DFT results

| crystal | space group | case | method | remark | result |
|---|---|---|---|---|---|
| single copper adatom on copper (100) with silicon on a quarter of the top-layer lattice sites | - | - | r²SCAN+rVV10 | not checked against measurements; the added element's arrangement is assumed | Ed (hopping, easiest direction) 0.844 eV; adatom–surface atom exchange barrier, Eex 0.306 eV |
| elementary step Al(acac)(CH3CH(CH2)CH3)2* → Al(acac)(CH3CH(CH2)CH3)* + CH3CH(CH2)CH3* over RhAl(110) with mixed Al/Rh termination | - | acac: acetylacetonate | r²SCAN+rVV10//rev-vdW-DF2 | the same calculation in rev-vdW-DF2 missed its lab check; only an estimate, as no saddle converged | activation barrier relative to the adsorbed reactant 0.30 eV; transition-state energy relative to the gas-phase reactant -1.83 eV |
| originally bare (010) face of alpha-MoO3 with 1.5 oxygen atoms removed per square nanometer and 2 F put in place of each | - | reaction O(surface) + 2 HF(g) → 2 F(surface) + H2O(g), surface area of 1.29 nm² per cell | HSE06//r²SCAN+rVV10 | not checked against measurements; the slab may be too thin | coverage-averaged reaction energy, 0 → this coverage -0.05 eV; mean energy change of the reaction on going from 0.8 nm⁻² to this coverage -0.37 eV |
| H atom at the Σ3 twist boundary on the (110) plane of bcc Mo | - | most stable interstitial site, solute coverage of 1 atom per 0.84 nm² | DFT-r2SCAN | this method missed its lab check | E_seg relative to an interstitial site in bulk Mo (negative if bound) -0.56 eV |
| interstitial H in a non-crystalline In-Ga-Zn mixed oxide (In:Ga:Zn = 3:1:1 by moles of metal) | - | structure 1, 168 atoms per cell, EF = EC, μ = ½E(H2) | HISS | a learned potential made the glass; the activation energy is too high, to judge by measurements; the highest saddle's energy is only estimated | ΔEf(min) + ΔEm(long-range) for charge state +1 0.34 eV |
| Hf0.5Zr0.5O2:Y (Pca2₁, 6.25% cation-site substitution, 1.56% of O sites vacant for charge balance) | - | (001)-oriented film, ε = +1% (biaxial), one Hf15Zr15Y2O63 special quasirandom structure, monodomain, x1 along the long cell axis, x3 along P referenced to fluorite | DFT-PBEsol | not checked against measurements | piezoelectric constant e33 -1.59 C/m²; piezoelectric constant e31 -1.77 C/m²; piezoelectric constant e32 -1.56 C/m²; piezoelectric constant e15 -0.33 C/m²; piezoelectric constant e24 0.61 C/m² |
| InGaZnO4 (R3m) with Ca on 25% of the Zn sites (3.1×10²¹ cm⁻³) | - | crystal with Ga and Zn in separate layers, periodic array of neutral dopants, at the undoped r2SCAN lattice, no spin-orbit coupling | LAK on r²SCAN geometries | not checked against measurements | conduction band velocity renormalization v/v_undoped at the nominal Fermi level for one electron per dopant (corrected for Brillouin-zone folding) 1; spectral weight retained by the unfolded CB at the energy that one electron per dopant would fill it to 94 %; Ca-projected weight of the conduction band at the EF expected for one electron per dopant 0.7 %; projection of the pristine host conduction band onto the atom the dopant replaces, at the Fermi energy assuming one electron per dopant 2.0 % |
| (101) face of alpha-cristobalite SiO2 with 2.4 O-bound trimethylsilyl groups and 2.4 OH groups per square nanometre | - | O atom (in O3; bonded to O, and to Si of the surface) of reacted O3 (turned into CH3O3 (with CH3 from the slab, on Si)), surface coverage 0.61 nm⁻² | PBEsol ΔSCF on r²SCAN+rVV10 geometries | not checked against measurements; one of several forms of this termination; other products may be lower; less sure, as electrons probably drifted into a level that the hole pulls down | O 1s core-electron binding energy shift (ΔCEBE) relative to O bound to O in an isolated O3 molecule -4.12 eV |
| amorphous InGaZnO4 generated with a cooling rate of 3 K/ps | - | O atom (bonded to 1 In and 3 Zn; 2.88 Å from the defect) at an O vacancy holding one H (charge +1; as H on metal; the missing O was bonded to 1 Ga and 3 Zn; nearest metals Ga at 1.8 Å, Zn at 1.9 Å, Zn at 2.9 Å, Zn at 3.1 Å and Ga at 3.3 Å) | HSE06 on r²SCAN geometries | such values missed their lab check; a learned potential made the glass; includes a lasting rearrangement of the glass | ¹⁷O QCC (C_Q) -0.92 MHz |
| β-Ga2O3 | C2/m | Te on O's site, on the O site with 3 Ga neighbours at a mean 1.91 Å, net spin 0 μB at charge +4 and 1 μB at charge +3 | DFT-HSE06 | the same atoms are lower as another defect; a lower electronic state was found; one charge is never the lowest (negative U); such values missed their lab check | E_rel (q = +4, from the q = +3 geometry) 1.87 eV |
| gas-phase reaction Si(OtBu)4 + H2O → Si(OH)(OtBu)3 + tBuOH | - | - | ωB97M-V//PBE0-D3(BJ) | not checked against measurements; the barrier from the reactants' complex may be much higher | single-step enthalpy of the transition state relative to separated reactants at 298 K 125.3 kJ/mol; GTS − ΣG(separated reactants) at 298 K and 1 bar, one step 173 kJ/mol; GTS − ΣG(separated reactants) at 500 K and 1 bar, one step 204 kJ/mol; GTS − ΣG(separated reactants) at 700 K and 1 bar, one step 235 kJ/mol |
| rutile (TiO2) | - | Se substituting for O, under the most favourable growth conditions for the dopant, Δμ_Se = -0.68 eV and Δμ_O = -3.71 eV relative to the elemental phases | r²SCAN with HSE06 band edges | an unsure finite-size correction; not checked against measurements | E_f(q = +6, EF = E_VBM) -10.30 eV |
| amorphous HfO2 with 6.7 OH/nm² | - | reaction EtI → I* + C2H5* (EtI = iodoethane), A = 1.19 nm² per cell | r²SCAN+rVV10 | one patch of a glass that a learned potential made | QTAIM charge of the reacting Hf atom at the transition state 2.67 e; QTAIM charge of the reacting O atom at the transition state -1.22 e; QTAIM charge of the reacting C atom at the transition state 0.09 e; QTAIM charge of the reacting I atom at the transition state -0.53 e |
| gas-phase reaction NH2Br → NH2 + Br | - | - | ωB97M-V//PBE0-D3(BJ) | not checked against measurements | bond strength as the dissociation enthalpy at T = 298 K 207.6 kJ/mol; ΔG_rxn at 298 K and 1 bar 172 kJ/mol; ΔG_rxn at 500 K and 1 bar 148 kJ/mol; ΔG_rxn at 700 K and 1 bar 123 kJ/mol |
| RhSe2 | Pnma | relaxed using the r2SCAN functional, b the shortest axis and a the longest | r²SCAN + spin-orbit coupling | it has a gap, or nearly one, in some functional, so may be no metal | Sharvin conductance per unit area through the (001) plane 0.0543 ×10¹⁵ S/m²; Sharvin conductance per unit area through the (100) plane 0.0586 ×10¹⁵ S/m²; Sharvin conductance per unit area through the (010) plane 0.0473 ×10¹⁵ S/m²; Sharvin conductance per unit area through the (110) plane 0.0476 ×10¹⁵ S/m²; Sharvin conductance per unit area through the (101) plane 0.0549 ×10¹⁵ S/m²; Sharvin conductance per unit area through the (011) plane 0.0477 ×10¹⁵ S/m² |
| V_O in the a-SiO2/Ru(0001) stack (two Ru(0001) electrodes, O excess of 1.1 nm⁻²) | - | mixed Ru/Si site (2 Ru, 1 Si), 1.8 Å from the electrode's outermost plane at interface 2, 10.5×10¹³ cm⁻² | DFT-HSE06 | one site in one model; run without spin; only its sign was checked against measurements | ΔSBH for electrons (positive = increase in effective work function) 0.34 eV |